Simulation summary

| formula | system | theory | remark | result |
|---|---|---|---|---|
| α-cristobalite SiO2(101) with 4.9 single silanols per nm² | C atom (in C6H18Cl2GeSbSi2; bonded to 3 H and Si; one of 6 alike) of the adsorbed product of the step O-GeCl3* + Sb(SiMe3)3 → O-GeCl2(Sb(SiMe3)2)* + SiMe3Cl (earlier: GeCl4 binds at O-H and loses Cl as HCl), coverage 0.61 per nm² | r2SCAN ΔSCF on r2SCAN+rVV10 geometries | not checked against measurements; the product may have lower forms | initial-state part of the C 1s shift (relative to C bonded to 3 H and Si in gaseous Sb(SiMe3)3) 0.61 eV |
| pristine TiN (100) facet | C atom (in C10H24N3W; bonded to N and 3 C; one of 2 alike) of the adsorbed product of the step W(NtBu)2(NMe2)2 → W(NtBu)2(NMe2)* + NMe2*, coverage 0.86 per nm² | r2SCAN ΔSCF on r2SCAN+rVV10 geometries | not checked against measurements; the product may have lower forms | initial-state part of the C 1s shift (relative to C bonded to N and 3 C in gaseous W(NtBu)2(NMe2)2, after adding the adsorbate-free surface's work function) -0.06 eV |